First-principles data

* amorphous AlN, reaction Al-N + HCl → Al-Cl + H-N of one molecule with one Al-N bond, at one 1.89 Å bond picked as typical, with the attacked Al bonded to 4 N, and the leaving N to 4 Al at angles of 100°, 121° and 122° to the bond, in the product: r²SCAN+rVV10 (remark: a learned potential made the glass; other bonds change too; the molecule falls apart with no barrier; the attacked bond doesn't fully break) distance from the attacked Al to the leaving N 2.03 Å, distance from the attacked Al to the molecule's Cl 2.47 Å, distance from the molecule's Cl to the transferred H 2.17 Å, distance from the leaving N to the transferred H 1.03 Å
* amorphous-phase Al₃O₃N, reaction Al-N + H2O → Al-OH + H-N of one molecule with one Al-N bond, at one 1.87 Å bond picked for a low transition state, with the attacked Al bonded to 3 O and 1 N, and the leaving N to 4 Al at angles of 87°, 116° and 129° to the bond, in the product: r²SCAN+rVV10 (remark: a learned potential made the glass; other bonds change too; the attacked bond doesn't fully break) distance from the attacked Al to the leaving N 1.94 Å, distance from the attacked Al to the molecule's O 2.23 Å, distance from the molecule's O to the transferred H 2.04 Å, distance from the leaving N to the transferred H 1.03 Å